First-principles data

formula; symmetry; case; method; result
Sr₆HfO₈; Fm3̄m; point defect Br_O (6-fold site), 6.25% Br; HSE; "computed largest Eg near the Fermi energy 4.762 eV; computed ε(lowest unoccupied) − ε(highest occupied) 0.000 eV"
Ru₅Si₃; Pbam; point defect Sb_Si (8-fold site), 1 in 12; r²SCAN; density of states N(E) averaged over approximately EF ± 0.4 eV 0.703 states/eV per atom
Cu₇Ag; P6̄m2; -; SCAN; computed band gap 0.00 eV
TiTaB₃; Cmcm; -; r2SCAN+SOC; density of states N(E) averaged over approximately EF ± 0.4 eV 0.171 states/eV per atom